According to rev-vdW-DF2, Al$_3$Ni$_4$Hf (P4/mmm) has a DOS within ~0.4 eV of E$_F$ of 0.525 states/eV per atom.